[r2SCAN] Al3Ru2 (P-3m1), on the lattice of Al3Ni2: mean distance to the closest neighbouring atom = 2.385 Å, average distance from the Ru site to its 11 nearest neighbors = 2.549 Å
[r2SCAN] monoclinic ordered K₀.₅Rb₀.₅AlSe₂ (#6), lattice fixed to that of KRbAl₂S₄: mean distance to the closest neighbouring atom = 2.607 Å, average distance from the Se site to its 2 nearest neighbors = 2.367 Å